Crystal  Case  Functional  Remark  Result
breakdown of Hf(NH2)(HF)F3 already adsorbed on Hf/N-terminated HfN(100) into Hf(NH2)F3* and HF*  -  optB88-vdW//rev-vdW-DF2  the same calculation in rev-vdW-DF2 missed its lab check; freeing the products takes more than this barrier; a reactant or product has no intact minimum  activation barrier from the adsorbed reactant 0.27 eV
dissociation of adsorbed SiCl2I into adsorbed SiCl2 and I on Ni/Si-terminated NiSi(010) (b < a < c setting)  -  RPBE//rev-vdW-DF2  -  activation barrier from the adsorbed reactant 0.15 eV
SiH4* dissociation to SiH3* and H* on the Co/Si-terminated CoSi(100) surface at a preadsorbed CH2CHCH2 coverage of 3.4 nm⁻²  1.17 nm² cell  RPBE//rev-vdW-DF2  the layer rearranges into a higher form than its reference, and a lower one may exist; it may split as it lands; the reactant is unbound in this method, so this means little  activation barrier from the adsorbed reactant 0.13 eV
cleavage of one I atom from adsorbed SiClI2 to form SiClI* and I* on the Sc/Si termination of ScSi(010) (axes chosen so that c < a < b)  -  rev-vdW-DF2  this method missed its lab check; further bonds break past the saddle  activation barrier from the adsorbed reactant 0.04 eV
the reaction HCHO* → CH2* + O* on Ir(111) precovered with 1.9 hfac per nm²  1.61 nm² cell, hfac: hexafluoroacetylacetonate  optB88-vdW//rev-vdW-DF2  the same calculation in rev-vdW-DF2 missed its lab check on clean surfaces' barriers  activation barrier from the adsorbed reactant 1.19 eV; reverse activation barrier from the separately adsorbed products 1.23 eV
CH3CHCHC(ads) → CH3CCHC(ads) + H(ads) on Al/Cu-terminated θ-CuAl2(101)  -  RPBE//rev-vdW-DF2  the surface itself rearranges  activation barrier from the adsorbed reactant 1.20 eV
cleavage of SiH2Cl2* into SiH2Cl* and Cl* on CsCl-structured RuSi(110) with Ru/Si termination and 7.2 preadsorbed Cl per nm²  0.97 nm² cell  RPBE//rev-vdW-DF2  the layer rearranges into a higher form than its reference, and a lower one may exist; the saddle has no imaginary mode on a rigid slab; the surface itself rearranges; the saddle is mainly another motion than the bond's breaking; the reactant is unbound in this method, so this means little  activation barrier from the adsorbed reactant 0.82 eV
dissociation of adsorbed CF into C and F adatoms on Ru(0001) with 3.9 preadsorbed C atoms per nm²  1.02 nm² cell  r²SCAN+rVV10//rev-vdW-DF2  the same calculation in rev-vdW-DF2 missed its lab check on clean surfaces' barriers; the layer rearranges into a higher form than its reference, and a lower one may exist; the search may have missed a lower arrangement of the layer  activation barrier from the adsorbed reactant 1.35 eV; reverse activation barrier from the separately adsorbed products 1.20 eV; energy of the transition state less that on the clean surface, both relative to the gas 0.93 eV